DFT results

crystal & symmetry & case & functional & remark & result \\
\hline
monoclinic As1 Cd2 P3 Si2 & C2, No. 5 & As vacancy (VAs) & r2SCAN with HSE06 band edges & - & trap level E$_t$ − E$_v$ (-/0) 0.75 eV; trap depth E$_c$ − E$_t$ (-/0) 1.16 eV \\
orthorhombic strontium lutetium oxide & Pnma, No. 62 & Lu self-interstitial (Lu$_{i}$) & DFT-HSE06 & - & trap level E$_t$ − E$_v$ (+/3+) 4.44 eV; trap depth E$_c$ − E$_t$ (+/3+) 0.86 eV; trap level E$_t$ − E$_v$ (0/+) 4.66 eV; trap depth E$_c$ − E$_t$ (0/+) 0.64 eV \\
delafossite CuAlO2 & R-3m & F on O's site & DFT-HSE06 & - & trap level E$_t$ − E$_v$ (0/+) 2.79 eV; trap depth E$_c$ − E$_t$ (0/+) 0.70 eV; trap level E$_t$ − E$_v$ (-/0) 3.35 eV; trap depth E$_c$ − E$_t$ (-/0) 0.13 eV \\
orthorhombic Au1 K2 P1 & Cmcm, No. 63 & Au self-interstitial (Au$_{i}$) & DFT-HSE06 & - & trap level E$_t$ − E$_v$ (0/+) 1.46 eV; trap depth E$_c$ − E$_t$ (0/+) 0.04 eV \\
AgCu2NbSe4 & P-42m & Nb on Cu's site & DFT-HSE06 & - & trap level E$_t$ − E$_v$ (0/+) 0.75 eV; trap depth E$_c$ − E$_t$ (0/+) 1.27 eV; trap level E$_t$ − E$_v$ (-/0) 1.80 eV; trap depth E$_c$ − E$_t$ (-/0) 0.22 eV \\
rutile-type zinc fluoride & - & Zn self-interstitial (Zn$_{i}$) & DD-RSH-CAM & further charges may be stable & trap level E$_t$ − E$_v$ (+/2+) 8.18 eV; trap depth E$_c$ − E$_t$ (+/2+) 2.10 eV; trap level E$_t$ − E$_v$ (0/+) 8.57 eV; trap depth E$_c$ − E$_t$ (0/+) 1.71 eV \\
3R-tungsten disulfide & - & Re substituting for W (ReW) & r2SCAN+rVV10 with HSE06 band edges & - & trap level E$_t$ − E$_v$ (0/+) 1.09 eV; trap depth E$_c$ − E$_t$ (0/+) 0.52 eV; trap level E$_t$ − E$_v$ (-/0) 1.39 eV; trap depth E$_c$ − E$_t$ (-/0) 0.22 eV \\
kyanite-type Al$_2$GeO$_5$ & - & H at an interstitial site (H$_{i}$) & DD-RSH-CAM & - & trap level E$_t$ − E$_v$ (-/+) 6.00 eV; trap depth E$_c$ − E$_t$ (-/+) 2.12 eV \\
antiferrodistortive strontium titanate & - & Sr self-interstitial (Sr$_{i}$) & DFT-HSE06 & By its imaginary polar vibration the perfect crystal would distort at 0 K, and these numbers are for the undistorted form & trap level E$_t$ − E$_v$ (+/2+) 3.39 eV; trap depth E$_c$ − E$_t$ (+/2+) 0.00 eV; trap level E$_t$ − E$_v$ (0/+) 3.39 eV; trap depth E$_c$ − E$_t$ (0/+) 0.00 eV \\
tetragonal hafnium silicate & I4$_1$/amd, No. 141 & F–vacancy complex (FO–VO) & PBE0 & - & trap level E$_t$ − E$_v$ (+/3+) 3.62 eV; trap level E$_t$ − E$_v$ (-/+) 6.02 eV; trap level E$_t$ − E$_v$ (2-/-) 6.62 eV; trap level E$_t$ − E$_v$ (3-/2-) 7.15 eV \\
hexagonal Ba1 C1 F2 O3 Zn1 & P6$_3$/m, No. 176 & Ba vacancy (VBa) & r2SCAN with HSE06 band edges & - & trap level E$_t$ − E$_v$ (2-/-) 1.70 eV; trap depth E$_c$ − E$_t$ (2-/-) 5.45 eV \\
alpha-As2Te3 & C2/m & I on Te's site, site 4i at 0.28 0 0.34 & DFT-HSE06 & - & trap level E$_t$ − E$_v$ (-/+) 0.49 eV; trap depth E$_c$ − E$_t$ (-/+) 0.25 eV \\